Computed values

glassy InGaZnO4, Ga atom (bonded to 4 O; 3.37 Å from the defect) at interstitial H (charge +1; as a hydroxyl; nearest metals Ga at 2.4 Å, Zn at 2.5 Å, In at 2.7 Å, Ga at 2.8 Å and In at 3.1 Å) | r2SCAN meta-GGA (remark: such values missed their lab check; a learned potential made the glass) | C_Q(⁷¹Ga) 29.1 MHz | EFG tensor asymmetry 0.59